Calculated properties

Q: What does RPBE ΔSCF on r2SCAN+rVV10 geometries give for a Cl atom (bonded to Si; Cl-Si 2.05 Å; one of 2 alike) of intact adsorbed Si2Cl6 on bare C54-TiSi2(001) (coverage 0.64 per nm²) (remark: its lab check passed, but had no case like this; the thin slab distorts; the surface is metastable, as it has a lower form; partly dissociated, with a bond stretched by over 18%; at best metastable, as a reacted form is lower; a bond of the surface opens; a charge-transfer final state, so the main line may lie higher)?
A: The Fermi-referenced Cl 2p3/2 XPS binding energy calibrated to a single measured peak is 199.82 eV.

Task: estimate the r2SCAN ΔSCF on r2SCAN+rVV10 geometries result for a Cl atom (bonded to Si, and to Hf of the surface) of intact adsorbed SiMe3Cl on bare monoclinic-phase HfO2 (-111) substrate (coverage 0.76 per nm²) (remark: its lab check passed, but had no case like this; at best metastable, as a reacted form is lower).
Answer: chlorine 2p3/2 ionisation energy referred to the adsorbate-free surface's vacuum level after calibration against a single measured line 205.44 eV

Task: estimate the r2SCAN ΔSCF on r2SCAN+rVV10 geometries result for a Cl atom (bonded to Al; accepting an H bond from O; one of 3 alike) of intact adsorbed AlCl3 on TiN(111), with a full layer of O in the places of the next N, and H on one O in three (coverage 1.08 per nm²) (remark: its lab check passed, but had no case like this; an idealized termination).
Answer: Fermi-referenced Cl 2p3/2 XPS binding energy calibrated to a single measured peak 199.62 eV

Q: What does r2SCAN ΔSCF on r2SCAN+rVV10 geometries give for a Cl atom (in AlCl2; bonded to Al; Cl-Al 2.12 Å) of reacted AlCl3 (split into AlCl2 (on O) and Cl (on Mo)) on Mo(110)-(2×1) with 0.5 ML of O in threefold hollow sites (coverage 0.89 per nm²) (remark: its lab check passed, but had no case like this; other products may be lower)?
A: The Fermi-referenced Cl 2p3/2 XPS binding energy calibrated to a single measured peak is 198.97 eV.

Q: What does RPBE ΔSCF on r2SCAN+rVV10 geometries give for a Cl atom (bonded to Ta) of intact adsorbed TaCl5 on RuAl(110) (clean surface) (coverage 1.00 per nm²) (remark: its lab check passed, but had no case like this; at best metastable, as a reacted form is lower; a charge-transfer final state, so the main line may lie higher)?
A: The Fermi-referenced Cl 2p3/2 XPS binding energy calibrated to a single measured peak is 197.70 eV.

Task: estimate the HSE06 ΔSCF on r2SCAN+rVV10 geometries result for a Cl atom (in Cl4Mo; bonded to Mo, and to Al of the surface; Cl-Mo 2.63 Å, Cl-surface Al 2.23 Å) of the adsorbed product of the step MoCl5 → MoCl4* + Cl* on bare (0001) surface of α-Al2O3 (coverage 0.73 per nm²) (remark: its lab check passed, but had no case like this; the product may have lower forms).
Answer: chlorine 2p3/2 ionisation energy referred to the adsorbate-free surface's vacuum level after calibration against a single measured line 204.36 eV

Q: What does HSE06 ΔSCF on r2SCAN+rVV10 geometries give for a Cl atom (in Cl2H2NZr; bonded to Zr; one of 2 alike) of the adsorbed product of the step O-ZrCl3* + NH3 → O-ZrCl2(NH2)* + HCl (earlier: ZrCl4 binds at O-H and loses Cl as HCl) on α-cristobalite SiO2(101) with 4.9 single silanols per nm² (coverage 0.61 per nm²) (remark: its lab check passed, but had no case like this; the product may have lower forms)?
A: The chlorine 2p3/2 ionisation energy referred to the adsorbate-free surface's vacuum level after calibration against a single measured line is 204.71 eV.

Task: estimate the r2SCAN ΔSCF on r2SCAN+rVV10 geometries result for a Cl atom (bonded to 3 Ru of the surface; one of 2 alike) of the adsorbed product of the step MoO2Cl* → MoO2* + Cl* (earlier: MoO2Cl2 dissociates at its bond to Cl) on bare (0001)-oriented ruthenium surface (coverage 0.99 per nm²) (remark: its lab check passed, but had no case like this; the product may have lower forms).
Answer: Fermi-referenced Cl 2p3/2 XPS binding energy calibrated to a single measured peak 198.77 eV

Q: What does RPBE ΔSCF on r2SCAN+rVV10 geometries give for a Cl atom (in Cl4Si2; bonded to Si, and to Si of the surface) of reacted Si2Cl6 (split into Cl4Si2 (on Ni and Si) and 2 × Cl (on Si)) on clean NiSi(010) (Pnma setting, b the shortest axis) (coverage 0.89 per nm²) (remark: its lab check passed, but had no case like this; the thin slab distorts; the surface is metastable, as it has a lower form; other products may be lower)?
A: The Fermi-referenced Cl 2p3/2 XPS binding energy calibrated to a single measured peak is 199.47 eV.

Task: estimate the RPBE ΔSCF on r2SCAN+rVV10 geometries result for a Cl atom (in Cl4Nb; bonded to Nb) of reacted NbCl5 (split into Cl4Nb (on Rh) and Cl (on Rh)) on bare (111)-oriented rhodium surface (coverage 1.01 per nm²) (remark: its lab check passed, but had no case like this; other products may be lower).
Answer: Fermi-referenced Cl 2p3/2 XPS binding energy calibrated to a single measured peak 198.05 eV

Task: estimate the PBEsol ΔSCF on r2SCAN+rVV10 geometries result for a Cl atom (in Cl5Si2; bonded to Si; one of 4 alike) of reacted Si2Cl6 (split into Cl5Si2 (on O and Zn) and Cl (on Ga)) on bare a-InGaZnO4 surface (coverage 0.86 per nm²) (remark: its lab check passed, but had no case like this; one small patch, and a learned potential made the glass; other products may be lower).
Answer: chlorine 2p3/2 ionisation energy referred to the adsorbate-free surface's vacuum level after calibration against a single measured line 205.55 eV

Task: estimate the PBEsol ΔSCF on r2SCAN+rVV10 geometries result for a Cl atom (in Cl3Si; bonded to Si; one of 2 alike) of reacted SiCl4 (split into Cl3Si (on N and Si) and Cl (on Si)) on bare (0001) face of beta-Si3N4 (coverage 0.67 per nm²) (remark: its lab check passed, but had no case like this; the surface is metastable, as it has a lower form; other products may be lower).
Answer: chlorine 2p3/2 ionisation energy referred to the adsorbate-free surface's vacuum level after calibration against a single measured line 205.61 eV

Q: What does PBEsol ΔSCF on r2SCAN+rVV10 geometries give for a Cl atom (in Cl3Hf; bonded to Hf) of the adsorbed product of the step HfCl4 → HfCl3* + Cl* on bare hexagonal La2O3(0001) surface (coverage 0.83 per nm²) (remark: its lab check passed, but had no case like this; the product may have lower forms; a little less sure, as it converged slowly)?
A: The chlorine 2p3/2 ionisation energy referred to the adsorbate-free surface's vacuum level after calibration against a single measured line is 202.72 eV.

Q: What does r2SCAN ΔSCF on r2SCAN+rVV10 geometries give for a Cl atom (in ClH2Si; bonded to Si, and to Al of the surface) of reacted SiH2Cl2 (split into ClH2Si (on Al and N) and Cl (on Al)) on AlN(10-10) (clean surface) (coverage 1.08 per nm²) (remark: its lab check passed, but had no case like this; other products may be lower)?
A: The chlorine 2p3/2 ionisation energy referred to the adsorbate-free surface's vacuum level after calibration against a single measured line is 205.02 eV.

Q: What does PBEsol ΔSCF on r2SCAN+rVV10 geometries give for a Cl atom (in Cl3Hf; bonded to Hf, and to Ga of the surface; one of 2 alike) of the adsorbed product of the step HfCl4 → HfCl3* + Cl* on bare GaN(10-10) (coverage 1.01 per nm²) (remark: its lab check passed, but had no case like this; the product may have lower forms)?
A: The chlorine 2p3/2 ionisation energy referred to the adsorbate-free surface's vacuum level after calibration against a single measured line is 204.32 eV.

Q: What does RPBE ΔSCF on r2SCAN+rVV10 geometries give for a Cl atom (bonded to Si, and to Cu of the surface) of intact adsorbed SiMe3Cl on bare (111)-oriented copper surface (coverage 1.14 per nm²) (remark: its lab check passed, but had no case like this; the hole is probably overscreened in this small cell)?
A: The Fermi-referenced Cl 2p3/2 XPS binding energy calibrated to a single measured peak is 199.69 eV.